- N on O's site near the interface of amorphous Al2O3 on amorphous InGaZn4O7, 2.3 Å into the amorphous Al2O3 from interface 1, at a site bonded to 4 Al: TASK (remark: one site in one model; a metastable level in HSE06; the glass itself may hold the carrier; the same calculation in HSE06 missed its lab check) trap energy ET − EV for the +1/0 transition, with respect to the a-InGaZn4O7 valence band 0.70 eV
- nitrogen substituting for oxygen near the interface of amorphous HfO2 on amorphous InGaZn4O7, 1.7 Å deep in the a-HfO2 layer measured from interface 2, bonded to 3 Hf: r²SCAN (remark: one site in one model; a metastable level in HSE06; includes a wider rearrangement of the stack; the same calculation in HSE06 missed its lab check) trap energy ET − EV for the 0/-1 transition, with respect to the a-InGaZn4O7 valence band 1.03 eV